Simulation summary

formula	symmetry	system	method	remark	result
gaseous GaMeI	-	name: iodo(methyl)gallium	ωB97X-D3(BJ)	-	Ga–C interatomic distance 1.993 angstrom; Ga–I interatomic distance 2.505 angstrom; θ(C–Ga–I) 116 deg
monoclinic hafnium dioxide	-	substitutional Mn on the Hf site (Mn(Hf)), net spin 4 μB at charge +1 and 3 μB at charge 0	DD-r2SCAN	the spin is unsure	generalised configuration coordinate offset ΔQ between the +1 and 0 charge states 2.98 amu^½ Å; max. atomic displacement, +1/0 0.16 angstrom
OSG network (SiCOH) of composition Si32C16O48H32 whose bridging units are 25% CH2	-	reaction Si-O + H2O → Si-OH + H-O of one molecule with one Si-O bond, at one 1.64 Å bond picked as typical, with the attacked Si bonded to 2 O and 2 C, and the leaving O to 2 Si at an angle of 131° to the bond, at the transition state	r2SCAN+rVV10	the glass is a bond-switching model; the highest of 2 saddles	QTAIM charge of the attacked Si center 3.02 e; net Bader charge on the departing O -1.45 e; net Bader charge on the reacting molecule's O -1.42 e; Bader charge of the transferred hydrogen 0.66 e
gas-phase reaction Ru(EtCp)(dmpd) + Si(OH)4 → Ru(OSi(OH)3)(dmpd) + EtCpH	-	second reactant: a molecular model of a silanol, in a model with no Si-H; surface modeled: silica; EtCpH: 1-ethylcyclopentadiene, dmpd: 2,4-dimethylpentadienyl	ωB97X-D3(BJ)	-	length of the newly formed H–C bond in the second product 1.11 angstrom; Mayer bond order of the second product's new hydrogen–carbon bond 0.92
clean Cu(111)	-	reaction HfCp(NMe2)3 → C11H22HfN3* + H* (by C-H scission; HfCp(NMe2)3 = (cyclopentadienyl)tris(dimethylamido)hafnium) at a full inhibitor layer of methanethiol (bound by MeSH → CH3S* + ½ H2; 6.1 per nm²), 1.48 nm² cell, gas at 10 Pa	transition-state theory on rev-vdW-DF2//r2SCAN+rVV10	not checked against measurements; assumes that the H is carried off; other bonds change too; the inhibitors move aside, over an unknown barrier; with estimated vibrations	log10(r_net / s⁻¹) per site at 150 °C, competing reactions neglected -20.4; log10(r_net / s⁻¹) per site at 250 °C, competing reactions neglected -17.0; log10(r_net / s⁻¹) per site at 350 °C, competing reactions neglected -14.7
(0001) LaF3 surface	-	ligand transfer F* + SiCl2(CH3)2 → Cl* + SiFCl(CH3)2, which hands Cl to a top La atom (originally bonded to 9 F), 1.33 nm² cell	r2SCAN+rVV10	not checked against measurements; other bonds change too	energy of the separated products relative to the separated reactants -0.57 eV; ΔE from separated reactants to adsorbed products, prior to desorption -1.37 eV; desorption energy of the gaseous reaction product 0.80 eV
the reaction Ti(NH3)Br3* → Ti(HBr)(NH2)Br2* on N/Ti-terminated TiN(100)	-	-	r2SCAN+rVV10//rev-vdW-DF2	this method puts whole depositions too far uphill	reaction energy with each species adsorbed separately 1.32 eV
Sn(NMe2)4 adsorbed on β-Si3N4(0001) with 6.0 OH and 6.0 NH per nm²	-	coverage 0.67 per nm², intact	r2SCAN+rVV10	the surface is metastable, as it has a lower form	sum of the net atomic Bader charges over the adsorbate 0.18 e; vacuum energy level shift on adsorption -1.36 eV
amorphous In-Ga-Zn oxide (In:Ga:Zn = 1:3:6)	-	Zn atom (bonded to 4 O at 1.90 to 2.04 Å) (the higher in coupling of 2 such), defect-free, quenched sample 1	LAK on r2SCAN geometries	such values missed their lab check; a learned potential made the glass	⁶⁷Zn NQCC (C_Q) 25.0 MHz
SiO2/Si(111) stack	-	Si atom (bonded to 4 Si at 2.34 to 2.35 Å; 2.6 Å from the defect's centre; 1.3 Å into the Si from the interface) at interstitial H (charge -1; 3.0 Å into the Si from the interface) in a stack	PBEsol ΔSCF on HSE06 geometries	atoms' shifts narrowly missed their lab check; one small model of the interface; the frozen core made Si's shifts 12% too large in test molecules	Si 2p core-level binding-energy shift ΔEB from the average peak position inside the pristine silicon -0.63 eV; Si 2p initial-state shift with respect to the average binding energy in the interior of the silicon without the defect -0.70 eV; total minus initial-state Si 2p binding energy shift, both relative to the interior average of the defect-free Si 0.07 eV
Ru(C2H5)_ads → Ru_ads + C2H5_ads on ruthenium (10-11)	-	-	RPBE//rev-vdW-DF2	this method puts whole depositions too far uphill	reaction energy with each species adsorbed separately 0.46 eV
amorphous Ga-Zn oxide (Ga:Zn = 5:1)	-	O atom (bonded to 3 Ga; 3.23 Å from the defect) at interstitial H (charge +1; as a hydroxyl; nearest metals Ga at 2.5 Å, Ga at 2.5 Å, Zn at 2.6 Å, Zn at 2.9 Å and Ga at 3.1 Å)	r²SCAN	not checked against measurements; a learned potential made the glass; without the cell's charged background, about 0.2 eV higher per unit of positive charge; with the core hole its sign may differ	initial-state contribution to the O 1s binding energy shift from the average over O atoms in the defect-free film 0.24 eV; initial-state contribution to the O 1s binding energy shift, referenced to the same atom with no defect present 0.10 eV
monoclinic Ga2O3 (gallia)	C2/m	β-gallia-type structure, axes b < c < a, β = 104°, in compression along [010], other stresses relaxed	r²SCAN	past the first instability in r2SCAN	length of the most stretched Ga–O bond at 24% compressive strain 2.309 angstrom; length of the most stretched Ga–O bond at 26% compressive strain 2.331 angstrom; length of the most stretched Ga–O bond at 28% compressive strain 2.367 angstrom; length of the most stretched Ga–O bond at 30% compressive strain 2.389 angstrom
Rh(cod)Cp adsorbed on Rh(111) precovered with 5.1 H per nm²	-	1.57 nm² cell, cod: 1,5-cyclooctadiene	r2SCAN+rVV10//rev-vdW-DF2	the same calculation in rev-vdW-DF2 missed its lab check on clean surfaces; the slab's lower magnetic state isn't used	formation energy (against Rh(cod)Cp(g)) -1.90 eV; E_ads − E_ads(clean surface), positive if weaker 0.03 eV
amorphous Al2O3 bearing 7.2 OH groups per square nanometer	-	F atom (bonded to Cl, and to Al of the surface) of intact adsorbed ClF3, coverage 0.90 per nm²	PBEsol ΔSCF on r2SCAN+rVV10 geometries	its lab check passed, but had no case like this; one small patch, and a learned potential made the glass; the surface is metastable, as it has a lower form; at best metastable, as a reacted form is lower	F 1s XPS binding energy referred to the vacuum level of the surface before adsorption and calibrated to a single measured peak 689.80 eV
H2O adsorbed on bare C54-TiSi2(001)	-	coverage 0.64 per nm², intact	optB88-vdW	not checked against measurements; the thin slab distorts; the surface is metastable, as it has a lower form	adsorption energy E_ads (negative = exothermic) -0.97 eV
clean W(110)	-	reaction [C2H6N]* + HfCpCl3 → Cl* + [C2H6N]Hf(C5H5)Cl2 (HfCpCl3 = trichloro(cyclopentadienyl)hafnium) at a full inhibitor layer of bis(dimethylamino)dimethylsilane (bound by SiMe2(NMe2)2 → SiC4H12N* + C2H6N*; 1.3 per nm²), 1.48 nm² cell, gas at 10 Pa	transition-state theory on optB88-vdW//r2SCAN+rVV10	not checked against measurements; a higher saddle may lie on the way; from a constrained structure, not a true saddle; the separated products may be too high; the top may be a constrained point on the way into the layer; with estimated vibrations	log10(r_net / s⁻¹) per site at 150 °C, competing reactions neglected -17.4; log10(r_net / s⁻¹) per site at 250 °C, competing reactions neglected -14.4; log10(r_net / s⁻¹) per site at 350 °C, competing reactions neglected -12.4
Si (elemental silicon)	-	single vacancy (Va(Si)), charge +1, spin 1/2, about D2d symmetry, nucleus: Si with 3 Si at 2.34 to 2.40 Å, with the most spin, mean of 4 alike	PBEsol on HSE06 geometries	the ground state is unsure; may not be the lowest state of this charge; not fully relaxed; not the lowest state that a search found; the isotropic part lacks core polarization	isotropic part of the ²⁹Si hyperfine tensor -93.7 MHz; anisotropic ²⁹Si hyperfine constant b (A∥ = a + 2b) -13.0 MHz
the reaction Al(C2H5)3Cl* + Rh(CO)2* → Al(C2H5)2Cl* + Rh(C2H5)(CO)2* on Al/Rh-terminated RhAl(110)	-	-	optB88-vdW//rev-vdW-DF2	the same calculation in rev-vdW-DF2 missed its lab check; only an estimate, as no saddle converged	reaction barrier referenced to the separately adsorbed reactants 0.52 eV
wurtzite-structure AlN with 12.5% of its cation sites occupied by B	-	stress-free, one quasi-random Al42B6N48 cell, lowest unconstrained path found for polarization reversal in 48 formula units	GGA-PBEsol	not checked against measurements	polarization reversal barrier 79.2 meV per formula unit
cubic indium sesquioxide	-	complex of F in an interstitial position and F in an interstitial position (F(i)–F(i)), charge -1, spin 1/2, about C1 symmetry, nucleus: O with 4 In at 2.13 to 2.20 Å, 2.67 Å from the atom with the most spin	r2SCAN on HSE06 geometries	-	e²qQ/h for ¹⁷O 0.91 MHz; net spin within the atom's Voronoi cell 0.066 electrons
amorphous In-Ga-Zn oxide (In:Ga:Zn = 1:4:1)	-	O atom (neighbours Ga at 1.86 Å (which has 4 O), Ga at 1.88 Å (3 O), Zn at 2.12 Å (4 O), Ga at 2.19 Å (5 O); 3.27 Å from the defect) at an O vacancy (charge +1; the missing O was bonded to 1 In and 3 Ga; nearest metals Ga at 1.8 Å, Ga at 2.1 Å, Ga at 2.5 Å, In at 2.5 Å and Ga at 3.2 Å)	HSE06 on r2SCAN geometries	not checked against measurements; a learned potential made the glass; this form is never the stable one in HSE06	isotropic hyperfine interaction constant of the ¹⁷O nucleus -34.0 MHz; principal ¹⁷O HFCC (smallest in magnitude) -25.2 MHz; ¹⁷O hyperfine principal value (intermediate in magnitude) -25.5 MHz; principal ¹⁷O hyperfine coupling constant of largest magnitude -51.4 MHz
a-InGaZnO4 with interstitial H	-	168-atom sample no. 2	DD-PBE0	a learned potential made the glass; not checked against measurements	charge transition level ε(+1/-1) below the CBM using the lowest-energy site of each charge state (-1 state restricted to the hydride) -0.39 eV; EC − ε(+1/-1) with each charge state at its lowest-energy site -0.31 eV
gas-phase dissociative ionization e⁻ + RuCp(SiH3)(CO)2 → Ru(SiH3)(CO)2⁺ (rearranged) + Cp + 2 e⁻	-	-	ωB97M-V//ωB97X-D3(BJ)	not checked against measurements	0 K thermochemical threshold energy 11.57 eV